| Compound | Space group | Case | Theory | Remark | Result |
|---|---|---|---|---|---|
| tungsten diarsenide (WAs2) | #12 | Ta_W defect, 8.33% Ta-doped | optB88-vdW | - | DOS within ~0.4 eV of EF 0.427 states/eV per atom |
| LaRuSn3 | #107 | - | HSE06 | - | DOS within ~0.4 eV of EF 0.332 states/eV per atom |
| In3Sn4 | #139 | - | PBEsol | - | DOS within ~0.4 eV of EF 0.499 states/eV per atom |
| ZrNi2Al5 | C2/m | - | LDA | - | DOS within ~0.4 eV of EF 0.303 states/eV per atom |
| NaBa3Ta2O9 | #164 | - | PBEsol | - | DOS within ~0.4 eV of EF 0.654 states/eV per atom |
| Ti3Ag2 | I4/mmm | - | LDA | - | DOS within ~0.4 eV of EF 1.119 states/eV per atom |
| Ni6CuAl5 | C2/m | Rh substituting for Ni (next to 7 Al, 1 Cu and 6 Ni), 1 in 12 | HSEsol+SOC | - | DOS within ~0.4 eV of EF 0.376 states/eV per atom |
| Hf3Zn3N | #227 | S_N defect, 1 in every 4 substituted | r²SCAN+SOC | - | DOS within ~0.4 eV of EF 0.534 states/eV per atom |
| HfPd9Bi2 | #123 | Bi_Pd^0 defect (site 1 of 4), simulation box of 24 atoms | r²SCAN | - | DOS within ~0.4 eV of EF 0.653 states/eV per atom |
| Ni6Cu4AlGa | #12 | - | WC | - | DOS within ~0.4 eV of EF 0.501 states/eV per atom |
| Mg2In9Ga | #123 | Sn_Mg defect, 1 in every 4 substituted | LDA | - | DOS within ~0.4 eV of EF 0.432 states/eV per atom |
| TiCuB | #63 | - | PBEsol | - | DOS within ~0.4 eV of EF 0.320 states/eV per atom |
| tantalum triselenide (TaSe3) | #11 | - | rMS-RPBEl | - | DOS within ~0.4 eV of EF 0.183 states/eV per atom |
| La2VIr4Si3 | P-4m2 | Ga substituting for Si (5-fold site), 1 in 9 | PBEsol | doubtful: it relaxed to a cell whose proportions differ from the given one's by over 8% | DOS within ~0.4 eV of EF 0.695 states/eV per atom; total spin magnetic moment of the cell 0.000 μ_B; largest atomic spin magnetic moment 0.000 μ_B |
| MgPd2Au5 | Pbam | - | HSE06 | - | DOS within ~0.4 eV of EF 0.214 states/eV per atom |
| Sn3Ge2 | #22 | Al_Sn defect (site 2 of 3), 1 in every 18 substituted | r²SCAN | - | DOS within ~0.4 eV of EF 0.118 states/eV per atom |